Computed values

Calculations on Cd5S2Se2Te in R3m with r²SCAN yield an E_f of -0.72 eV/atom.

With PBEsol, we obtain for Heusler Au2InZr in Fm-3m a min. optical phonon freq. at Γ (imag. as negative) of 85.20 cm^-1, an e-ph coupling constant of 0.525 and an electron mean free path λ (300 K) of 5.806 nm.

With r²SCAN+D3(BJ)-ATM, we obtain for K2TiCl2I4 in C2/m (on the lattice of K2HfCl2I4) a computed energy band gap of 1.01 eV.

With rVV10, we obtain for SSr in P63/mmc a computed minimum direct energy gap of 2.764 eV. In the lab, SSr (phase not stated) shows a smallest direct gap of 4.83 eV (2 K, at X).